Simulation summary

Task: estimate the transition-state theory on r2SCAN+rVV10 result for one NH3 molecule in amorphous SiO2 structure of typical density obtained via bond-switching moves (remark: not checked against measurements; the glass is a bond-switching model; may hold only below about 10^1 Pa; uncertain by an order of magnitude or more; a real film may be far more permeable; in some cells a lower path may be missing).
Answer: base-10 logarithm of the dilute-gas permeability P in mol/(m s Pa) at 25 °C, median across 5 cells -23.7

Q: What does transition-state theory on r2SCAN+rVV10 give for one CO2 molecule in porous carbon-doped oxide (SiCOH) with a methyl-to-silicon ratio of 2:3 (Si27C18O45H54 supercell) (remark: not checked against measurements; the glass is a bond-switching model; may hold only below about 10^5 Pa; uncertain by an order of magnitude or more; a real film may be far more permeable; in some cells the gas only turns or shifts at the saddle, or the top is approximate, as no saddle converged, or a lower path may be missing, or one of the path's saddles is unconfirmed, so the barrier may be too low)?
A: The base-10 logarithm of the dilute-gas permeability P in mol/(m s Pa) at 25 °C, median across 5 cells is -11.2.

Task: estimate the transition-state theory on rev-vdW-DF2 on r2SCAN+rVV10 geometries result for one Cl2 molecule in amorphous SiOCN containing 11 atomic percent hydrogen (modeled as Si40O40N18C10H14) (remark: not checked against measurements; the glass is a bond-switching model; for the intact gas, which may also react with the glass; may be too low, as a cell with no path isn't counted; uncertain by an order of magnitude or more; a real film may be far more permeable).
Answer: base-10 logarithm of the dilute-gas permeability P in mol/(m s Pa) at 200 °C, median across 2 cells -22.5 and base-10 logarithm of the dilute-gas permeability P in mol/(m s Pa) at 400 °C, median across 2 cells -20.6